Calculations on magnesium aluminum oxide (Cmcm) with GW (G0W0@r2SCAN) yield a calculated E_gap of 8.31 eV.